Computed values

With rev-vdW-DF2//r2SCAN+rVV10, we obtain for the etch step (*O)SiF3 + H2O(g) → *OH + SiF3(OH)(g) (H2O breaking the last Si-O back bond; once the site has reacted with 2 HF) on a-SiO2 with 4.1 OH/nm² (Si site with initial d(Si–F) = 1.57, 1.57, 1.57 Å and d(Si–O) = 1.59 Å, 1.45 nm² supercell) (remark: r2SCAN+rVV10 missed its lab check on barriers; one patch of a glass that a learned potential made; one site of one small amorphous model; the surface is metastable, as it has a lower form) an activation energy from the adsorbed state of 1.44 eV, an apparent activation barrier relative to the separated reactants of 0.63 eV and a transition-state energy relative to the adsorbed products of 1.02 eV.

With rev-vdW-DF2//r2SCAN+rVV10, we obtain for the reaction Si-H* + HfCp2Me2 → Si-Hf(C5H5)2Me* + CH4 (HfCp2Me2 = bis(cyclopentadienyl)dimethylhafnium) on Si(100)-(2×1), with one H on each dimer atom (1.18 nm² cell) (remark: r2SCAN+rVV10 missed its lab check on barriers) an activation barrier from the adsorbed state of 0.87 eV and a ΔETS (vs. separated reactants) of 0.36 eV.